Simulation summary

Calculations on ZnCuSi in F-43m (on the lattice of AuCuSi) with PBEsol yield a density of states within about 0.2 eV of the Fermi level of 0.312 states/eV per atom, a mean Fermi velocity of 10.38 10⁵ m/s, a Drude plasma energy (mean over directions) of 7.724 eV and a resistivity times mean free path, ρλ (mean over directions) of 8.941 10⁻¹⁶ Ω m². Calculations on Sc3AgAl2 in #123 (at the lattice parameters of Sc3CuAl2) with r2SCAN+rVV10 yield a density of states within about 0.2 eV of the Fermi level of 0.576 states/eV per atom. With PBEsol, we obtain for RuCo2Ga in Fm-3m a density of states within about 0.2 eV of the Fermi level of 0.763 states/eV per atom, a mean Fermi velocity of 3.135 10⁵ m/s, a spin polarisation near the Fermi level of -25.88 %, a shear modulus (Hill average) of 68.82 GPa, a Young's modulus (Hill average) of 187.0 GPa and an elastic constant C11 of 255.8 GPa. With LDA, we obtain for PtMn in Pm-3m (remark: not the ground state) a density of states within about 0.2 eV of the Fermi level of 0.778 states/eV per atom, a mean Fermi velocity of 4.736 10⁵ m/s, a spin polarisation near the Fermi level of -29.47 % and a largest spin moment on one atom of 3.585 μB. Experimentally, PtMn (tetragonal, P4/mmm) has an ordered moment of 4.3 μB (for Mn, 290 K). Calculations on rock-salt TaC with rev-vdW-DF2 yield a density of states within about 0.2 eV of the Fermi level of 0.311 states/eV per atom and a mean Fermi velocity of 9.625 10⁵ m/s. With r2SCAN-L, we obtain for CaYTeSe in #160 a density of states within about 0.2 eV of the Fermi level of 0.425 states/eV per atom and a mean Fermi velocity of 5.322 10⁵ m/s. Calculations on MgYCu3Ag in #160 with HSE12s yield a density of states within about 0.2 eV of the Fermi level of 0.367 states/eV per atom. Calculations on Ti2Se in #194 with WC yield a density of states within about 0.2 eV of the Fermi level of 0.608 states/eV per atom. With PBEsol, we obtain for V in Im-3m (-0.75% uniaxial strain along [111]) (remark: doubtful: the average over energy may be far from the value at the Fermi level itself, and can even change the other way) a density of states within about 0.2 eV of the Fermi level of 1.732 states/eV per atom. Calculations on ZrMoN in #129 (pressure: 12 GPa) with optB88-vdW yield a density of states within about 0.2 eV of the Fermi level of 0.415 states/eV per atom. With AM05, we obtain for WPdNi4 in #216 a density of states within about 0.2 eV of the Fermi level of 0.821 states/eV per atom. With PBEsol, we obtain for Ir5Pt in #65 a density of states within about 0.2 eV of the Fermi level of 0.996 states/eV per atom, a shear modulus (Hill average) of 208.3 GPa, a Young's modulus (Hill average) of 525.7 GPa, a Poisson's ratio (Hill average) of 0.262, a longitudinal speed of sound in a polycrystal of 5.355 km/s and a transverse speed of sound in a polycrystal of 3.042 km/s. Calculations on YPt3P in #99 with optB86b-vdW yield a density of states within about 0.2 eV of the Fermi level of 0.473 states/eV per atom. With BLYP, we obtain for LaYGa2Al2 in #164 a density of states within about 0.2 eV of the Fermi level of 0.651 states/eV per atom. With PBEsol, we obtain for La2GaCoO6 in #148 (at the lattice parameters of La2InGaO6) (remark: doubtful: two programs disagree under PBEsol) a density of states within about 0.2 eV of the Fermi level of 0.784 states/eV per atom. Calculations on Nb3W2Al in P4/mmm with r2SCAN yield a density of states within about 0.2 eV of the Fermi level of 0.548 states/eV per atom, a Drude plasma energy (mean over directions) of 3.706 eV, a Drude plasma energy (in the basal plane) of 3.677 eV, a Drude plasma energy (along c) of 3.762 eV, a resistivity times mean free path, ρλ (mean over directions) of 15.37 10⁻¹⁶ Ω m² and a resistivity times mean free path, ρλ (in the basal plane) of 15.90 10⁻¹⁶ Ω m². Calculations on Hf2CuAl in #38 with BLYP yield a density of states within about 0.2 eV of the Fermi level of 1.046 states/eV per atom and a mean Fermi velocity of 2.653 10⁵ m/s. Calculations on Nb3Co2Cu in P-3m1 (-1% uniaxial strain along [11-20]) with r2SCAN yield a density of states within about 0.2 eV of the Fermi level of 0.801 states/eV per atom, an energy relative to the unstrained cell of 0.892 meV/atom and a uniaxial stress, positive in tension of -2.079 GPa. With LDA, we obtain for ZrGaZn2 in I4/mmm (on the lattice of ZrGaAl2) a density of states within about 0.2 eV of the Fermi level of 0.740 states/eV per atom and a mean Fermi velocity of 4.535 10⁵ m/s. With PBEsol, we obtain for Ti2TaVC4 in #166 a density of states within about 0.2 eV of the Fermi level of 0.331 states/eV per atom, a shear modulus (Hill average) of 214.7 GPa, a Young's modulus (Hill average) of 519.4 GPa, an elastic constant C11 of 580.7 GPa, an elastic constant C12 of 140.5 GPa and an elastic constant C13 of 175.1 GPa. With rVV10, we obtain for V2ZrS5Te in #156 (at the lattice parameters of V2MoS5Te) a density of states within about 0.2 eV of the Fermi level of 0.495 states/eV per atom, a spin polarisation near the Fermi level of -39.08 % and a largest spin moment on one atom of 0.753 μB. Calculations on Ca2PtIn in #123 with rev-vdW-DF2 yield a density of states within about 0.2 eV of the Fermi level of 0.504 states/eV per atom. With HSE12s, we obtain for Ti2CuGe in P4/mmm (on the lattice of Ti2CuSn) a density of states within about 0.2 eV of the Fermi level of 0.665 states/eV per atom and a mean Fermi velocity of 3.382 10⁵ m/s. Calculations on Ta3Ni in Pm-3n with PBEsol yield a density of states within about 0.2 eV of the Fermi level of 0.987 states/eV per atom. With r2SCAN+SOC, we obtain for SrLa2Hg3 in #123 (shear strain of +1.5% between the [100] and [001] directions) a density of states within about 0.2 eV of the Fermi level of 0.914 states/eV per atom, an energy relative to the unstrained cell of 0.479 meV/atom and a shear stress of 0.345 GPa. With HSE06, we obtain for Ta3As in #223 a density of states within about 0.2 eV of the Fermi level of 0.320 states/eV per atom, a shear modulus (Hill average) of 98.99 GPa, a Young's modulus (Hill average) of 255.7 GPa, an elastic constant C11 of 390.7 GPa, an elastic constant C12 of 110.9 GPa and an elastic constant C44 of 78.30 GPa. Calculations on Sc3CoAl3Sn2 in P-62m with r2SCAN+rVV10 yield a density of states within about 0.2 eV of the Fermi level of 0.331 states/eV per atom. Calculations on Sc6SiGeC2 in #225 (biaxially strained by +0.8% in the (001) plane) with SCAN yield a density of states within about 0.2 eV of the Fermi level of 0.460 states/eV per atom. Calculations on Au2Sn3In in #187 with HSE06 (remark: doubtful: it relaxed to a cell whose proportions differ from the given one's by over 8%) yield a density of states within about 0.2 eV of the Fermi level of 0.409 states/eV per atom. With r2SCAN, we obtain for CuAl in #99 a density of states within about 0.2 eV of the Fermi level of 0.289 states/eV per atom. Calculations on VTaC in #11 (at the lattice parameters of TiTaC) with vdW-DF2 yield a density of states within about 0.2 eV of the Fermi level of 0.503 states/eV per atom. Calculations on SrNiAuAg in #160 with SCAN yield a density of states within about 0.2 eV of the Fermi level of 0.504 states/eV per atom and a mean Fermi velocity of 5.445 10⁵ m/s.